DFT results

At the PBEsol level, ordered Sn0.5Ge0.5(11-20) (#156) (slab thickness 4.3 Å, H-passivated) shows an electron affinity of 3.46 eV. According to HSE06@PBE, a two-dimensional (2D) nanosheet of aluminium oxychloride (AlOCl) (#59) (layer count 2) has an electron affinity of 1.39 eV.